Simulation summary

Within rev-vdW-DF2//r²SCAN+rVV10, H2 adsorbed on methylated amorphous SiO2 (a model of SiOCH), with 2.8 Si-CH3 and 1.4 OH per nm², carrying the product of O-H* + Ru(tmm)(CO)3 → O-Ru(CO)3(tmm·H)* (1.45 nm² of surface per supercell) (remark: not checked against measurements; one patch of a glass that a learned potential made; the precursor's own reaction is doubtful; the slab may have a lower form) is found to have a molecular E_ads, negative for exothermic adsorption of -0.07 eV.
Within r²SCAN+rVV10, (cyclopentadienyl)tris(dimethylamido)hafnium adsorbed on a full inhibitor layer of HCOOH (bound by HCOOH → CHO2* + ½ H2; 7.6 per nm²) on Ru(0001) (clean surface) (1.57 nm² of surface per supercell) (remark: not checked against measurements) is found to have a molecular E_ads, negative for exothermic adsorption of -1.12 eV.
MoCl5 adsorbed on a full inhibitor layer of CF3COOH (bound by CF3COOH + NH2* → C2O2F3* + NH3; 3.4 per nm²), less one molecule per cell, on amorphous Si3N4 with 4.3 NH2 and 4.3 NH per 100 Å² of surface (1.16 nm² of surface per supercell) was studied in HSE06-D3(BJ)//r²SCAN+rVV10 (remark: not checked against measurements; one patch of a glass that a learned potential made; the slab has a lower form), where its molecular E_ads, negative for exothermic adsorption equals -1.14 eV.
Within optB88-vdW//r²SCAN+rVV10, HfCl4 adsorbed on a full inhibitor layer of acetic acid (bound by AcOH → C2H3O2* + ½ H2; 7.4 per nm²), less one molecule per cell, on W(110) (clean surface) (1.48 nm² of surface per supercell) (remark: not checked against measurements; a better pose may have been missed) is found to have a molecular E_ads, negative for exothermic adsorption of -0.47 eV.
MoO2Cl2 adsorbed on a full inhibitor layer of 1,2,4-triazole (bound by triazole → C2H2N3* + ½ H2; 5.6 per nm²), less one molecule per cell, on bare TiN(100) slab (1.78 nm² of surface per supercell) was studied in optB88-vdW//r²SCAN+rVV10 (remark: not checked against measurements), where its molecular E_ads, negative for exothermic adsorption equals -1.63 eV.
MoF6 adsorbed on a full inhibitor layer of acetic acid (bound by AcOH + OH* → C2H3O2* + H2O; 5.4 per nm²), less one molecule per cell, on a-Al2O3 with a surface OH coverage of 7.2 per nm² (1.11 nm² of surface per supercell) was studied in r²SCAN+rVV10 (remark: not checked against measurements; one patch of a glass that a learned potential made; the reference layer relaxed to a lower form; the slab has a lower form), where its molecular E_ads, negative for exothermic adsorption equals -0.57 eV.
Within optB88-vdW//r²SCAN+rVV10, (diisopropylamino)silane adsorbed on Mo(110) (clean surface) (1.12 nm² of surface per supercell) (remark: not checked against measurements) is found to have a molecular E_ads, negative for exothermic adsorption of -2.79 eV.
Pivalic acid adsorbed on amorphous HfO2 with 6.7 OH per nm² (1.19 nm² cell) was studied in ωB97M-V//r²SCAN+rVV10 (remark: not checked against measurements; one patch of a glass that a learned potential made), where its molecular E_ads, negative for exothermic adsorption equals -1.58 eV.
Bis(cyclopentadienyl)ruthenium adsorbed on a full inhibitor layer of ethanol (bound by EtOH → C2H5O* + ½ H2; 4.7 per nm²), less one molecule per cell, on Cu(111) (clean surface) (1.48 nm² of surface per supercell) was studied in optB88-vdW//r²SCAN+rVV10 (remark: not checked against measurements), where its molecular E_ads, negative for exothermic adsorption equals -0.76 eV.